| Formula | Symmetry | System | Method | Remark | Formation energy from the elements [eV/atom] | expt. |
|---|---|---|---|---|---|---|
| tetragonal MgSn5S6 | No. 99 | - | rev-vdW-DF2 | - | -0.58 | - |
| rhombohedral Nb2SnO6 | No. 146 | - | r2SCAN | doubtful: it includes the strain energy of another functional's geometry | -2.59 | - |
| rhombohedral ZrLiS2 | No. 160 | - | PBEsol | doubtful: it includes the strain energy of another functional's geometry | -1.60 | - |
| monoclinic Al3InSb2As2 | No. 5 | - | PBEsol | - | -0.23 | - |
| orthorhombic FeCo | No. 65 | - | PET-OMat-S (machine-learned potential) | - | -0.02 | - |
| orthorhombic WVO5 | No. 25 | - | PBE | - | -2.20 | - |
| monoclinic Ta2PtP3F3 | No. 8 | - | SevenNet-0 (machine-learned potential) | doubtful: it includes the strain energy of another functional's geometry | -1.20 | - |
| monoclinic SnHf2Pb3O9 | No. 8 | - | r2SCAN | - | -2.45 | - |
| orthorhombic CoMnLa | No. 74 | - | PBE | - | 0.05 | - |
| rhombohedral Mo4Te3 | No. 166 | - | optB88-vdW | doubtful: it includes the strain energy of another functional's geometry | 0.47 | - |
| tetragonal Al2TeSe | No. 123 | - | PET-MAD-S 1.6 (machine-learned potential) | - | 0.08 | - |
| trigonal HfCr2CN2 | No. 156 | - | PBEsol | doubtful: it includes the strain energy of another functional's geometry | -0.69 | - |
| GeHf2O6 | C2 | - | PBE | - | -2.75 | - |
| orthorhombic Si4C | No. 74 | - | r2SCAN | doubtful: it includes the strain energy of another functional's geometry | 0.49 | - |
| orthorhombic WHfO5 | No. 38 | - | PW91 | doubtful: it includes the strain energy of another functional's geometry | -2.79 | - |
| rhombohedral SnSi5C6 | No. 146 | - | MACE-MPA-0 (machine-learned potential) | - | -0.05 | - |
| rhombohedral NbTaLi2S6 | No. 146 | - | SevenNet-0 (machine-learned potential) | - | -0.95 | - |
| Ge4S7Se | R3m | - | BLYP | - | -0.15 | - |
| monoclinic VCrNi2O6 | No. 11 | - | PBE+U | - | -1.78 | - |
| tetragonal Ca2TeSe | No. 99 | ordered P4mm structure with 33% unlike-atom pairs | PBE+D3(BJ) | - | -1.91 | - |
| monoclinic TiPS3 | No. 12 | - | rev-vdW-DF2 | - | -0.83 | - |
| monoclinic WS2 | No. 14 | - | PBEsol | - | -0.61 | WS2 (P63/mmc): formation enthalpy -259.41 kJ/mol (298 K) |
| cubic OsGe | No. 198 | - | PET-MAD-S 1.6 (machine-learned potential) | - | 0.11 | - |
| Nb3W3Co6Pt | Cm | - | PBEsol | - | -0.19 | - |